silver selenogallate (space group Fdd2)
functional: HSE06
calculated band gap: 1.42 eV
measured: AgGaSe2 (I-42d): band gap = 1.83 eV (direct)

potassium cobalt bromide KCoBr3 (space group P6_3/mmc), magnetic ordering: ferromagnetic
functional: PBEsol+SOC
net moment: 0.60 μB per atom

Pd-Cu-Ga compound Pd2CuGa (space group P4/mmm), biaxially strained by +0.8% in the (001) plane
functional: PET-OMat-S (machine-learned potential)
lowest optical phonon at the zone centre (negative if imaginary): 102.5 cm⁻¹

Co-Au-Cu-In compound Co2AuCu2In (space group P3m1), at a pressure of 16 GPa
functional: r2SCAN
density of states within about 0.2 eV of the Fermi level: 0.619 states/eV per atom
spin polarisation near the Fermi level: -53.52 %
largest spin moment on one atom: 1.390 μB

C6H8As2 (space group P2_1/c), at a pressure of 2 GPa
functional: r2SCAN+D3(BJ)
volume: 9.4 Å³ per atom

TiNi5 (space group Cmmm)
functional: r2SCAN
longest distance from Ti to its first shell of neighbours: 2.532 Å

barium strontium scandium oxide BaSrSc4O8 (space group P-31m)
functional: PBEsol
elastic constant C33: 113.7 GPa
elastic constant C44: 34.45 GPa
Poisson's ratio (Hill average): 0.434

ordered VTe0.75Se1.25 (space group Pm)
functional: r2SCAN
mean distance from the V site to its 6 nearest neighbours: 2.558 Å

lanthanum nickel copper silicide La2Ni4CuSi3 (space group P-4m2)
functional: PBEsol
reflectance at 589 nm: 53.44 %
refractive index at 589 nm: 2.480
extinction coefficient at 589 nm: 3.033
refractive index at 193 nm: 1.641
extinction coefficient at 193 nm: 1.864

Hg3 Se1 Te4 Zn2 (space group Immm)
functional: r2SCAN
density: 8.597 g/cm³
mean distance to the nearest neighbour: 2.876 Å
lattice constant a: 4.113 Å
lattice constant b: 5.845 Å
lattice constant c: 21.24 Å
mean distance from the Zn site to its 6 nearest neighbours: 2.871 Å

Ru-Rh-Ni-Al compound Ru4Rh2NiAl7 (space group C2/m), at a pressure of 3 GPa
functional: r2SCAN
lattice constant a: 12.51 Å
lattice constant b: 4.171 Å
lattice constant c: 8.843 Å
density: 7.934 g/cm³
mean distance to the nearest neighbour: 2.528 Å
shortest distance from Ru to its first shell of neighbours: 2.518 Å

Al7 As2 Sb5 (space group R3m), biaxially strained by +1% in the (0001) plane
functional: PET-OMAD-S (machine-learned potential)
volume: 27.7 Å³ per atom

Ag-Cu-Al compound Ag2CuAl5 (space group Cmmm), biaxially strained by -2.25% in the (010) plane
functional: PBEsol
density of states within about 0.2 eV of the Fermi level: 0.339 states/eV per atom
energy relative to the unstrained cell: 11.40 meV/atom
mean in-plane stress, positive in tension: -5.252 GPa

Cl3 Si1 (space group R-3), biaxially strained by -0.8% in the (0001) plane
functional: HSE12
calculated smallest direct gap: 6.973 eV

Co-Au-Cu-Sn compound CoAuCu4Sn6 (space group P-3m1), at a pressure of 5 GPa
functional: HSE06
density of states within about 0.4 eV of the Fermi level: 0.291 states/eV per atom

As2 O6 Pb1 (space group P-31m), lattice fixed to that of PbV2O6
functional: rSCAN
mean electron mass: 0.38 electron masses